| crystal | symmetry | theory | D(E_F) [per eV per atom] |
|---|---|---|---|
| L10 PtCd | - | r2SCAN | 0.26 |
| La5Ir2Sn | I4/mcm, tetragonal | r2SCAN | 0.89 |
| MgAu6 | P4/mmm, tetragonal | r2SCAN | 0.28 |
| KBeCrTe3 | Cmcm, orthorhombic | r2SCAN+rVV10 | 0.14 |
| Y2Ga3Al | Fmmm | r2SCAN | 0.39 |
| ZrCrAs2 | P-3m1, trigonal | r2SCAN | 0.38 |
| WPt12Cu3 | P4/mmm, tetragonal | r2SCAN | 0.77 |
| NpPt | Cmcm, orthorhombic | r2SCAN | 0.71 |
| LaMgAgAu | F-43m, cubic | r2SCAN | 0.89 |
| YRuSi | Pnma | r2SCAN | 0.76 |
| BaLaAu2 | Pmn21, orthorhombic | r2SCAN | 0.84 |
| PdAu2Al2 | Cmc21, orthorhombic | r2SCAN | 0.29 |